With HSE06+D3, we obtain for GaAl2N3 (Cm) a net spin moment of 0.00 μB/atom.

With r2SCAN, we obtain for Zn<sub>2</sub>AuMg (Cmcm) a net spin moment of 0.00 μB/atom.

With r2SCAN, we obtain for Pt<sub>3</sub>Ba<sub>2</sub> (R-3m) a net spin moment of 0.00 μB/atom.

With r2SCAN, we obtain for kesterite-type ZnCu<sub>2</sub>SiTe<sub>4</sub> a net spin moment of 0.00 μB/atom.

Calculations on cubic double perovskite OsMgBa<sub>2</sub>O<sub>6</sub> with r2SCAN yield a net spin moment of 0.20 μB/atom.

With HSE06, we obtain for olivine-type MgCaGeO<sub>4</sub> a net spin moment of 0.00 μB/atom.

Calculations on ZrLu<sub>2</sub>CaN<sub>4</sub> (Fmm2) with r2SCAN yield a net spin moment of 0.00 μB/atom.

With r2SCAN+U, we obtain for V<sub>3</sub>CaO<sub>6</sub> (P2<sub>1</sub>/c) a net spin moment of 0.50 μB/atom.

Calculations on In<sub>2</sub>O<sub>5</sub>Te (P2<sub>1</sub>/c) with r2SCAN yield a net spin moment of 0.00 μB/atom.

Calculations on ZrB (R-3m) with r2SCAN yield a net spin moment of 0.00 μB/atom.

Calculations on BaCO<sub>2</sub> (Imm2) with r2SCAN yield a net spin moment of 0.00 μB/atom.

With r2SCAN+rVV10, we obtain for BeZn<sub>3</sub>Se<sub>4</sub> (I-42m) a net spin moment of 0.00 μB/atom.

With r2SCAN, we obtain for GaY<sub>6</sub>Si<sub>2</sub> (Immm) a net spin moment of 0.00 μB/atom.

Calculations on AuLa<sub>3</sub>O (Pnma) with r2SCAN yield a net spin moment of 0.00 μB/atom.

With r2SCAN, we obtain for Nb4Ni2C (Fd-3m) a net spin moment of 0.00 μB/atom.

With r2SCAN+rVV10, we obtain for Zn<sub>4</sub>HgTeSe<sub>4</sub> (I-4m2) a net spin moment of 0.00 μB/atom.

With r2SCAN+rVV10, we obtain for Ba3Al2Si2 (Immm) a net spin moment of 0.00 μB/atom.

With r2SCAN, we obtain for Cu<sub>7</sub>Y<sub>2</sub>Ba<sub>4</sub>O<sub>15</sub> (Cmmm) a net spin moment of 0.00 μB/atom.

Calculations on Cu<sub>3</sub>PTe<sub>4</sub> (I-42m) with r2SCAN+rVV10 yield a net spin moment of 0.00 μB/atom.

Calculations on ThAlGe (I41md) with r2SCAN yield a net spin moment of 0.00 μB/atom.

Calculations on Y2In (P63/mmc) with r2SCAN yield a net spin moment of 0.30 μB/atom.

Calculations on Y2CSe (R-3m) with r2SCAN+rVV10 yield a net spin moment of 0.00 μB/atom.

With r2SCAN, we obtain for V<sub>7</sub>OsAg<sub>8</sub>F<sub>48</sub> (R-3) (remark: the magnetic order is undecided) a net spin moment of 0.05 μB/atom.

With r2SCAN, we obtain for BeGd<sub>2</sub>CaO<sub>5</sub> (Pna2<sub>1</sub>) (remark: the magnetic order is undecided) a net spin moment of 0.00 μB/atom.